First-principles data

According to TASK on r2SCAN geometries, bulk SnO2 (P42/mnm) in which Mo substitutes for 4.17 mol% of the Sn (dopant density 1.1×10²¹ cm⁻³) (periodically repeated neutral dopants, lattice constants fixed at the undoped r2SCAN values, no SOC) (remark: not checked against measurements) has an impurity scattering potential for electrons (rms matrix element times cell volume) at q = 0.65 Å⁻¹ and 1.50 eV from the conduction band edge of 57 eV Å³.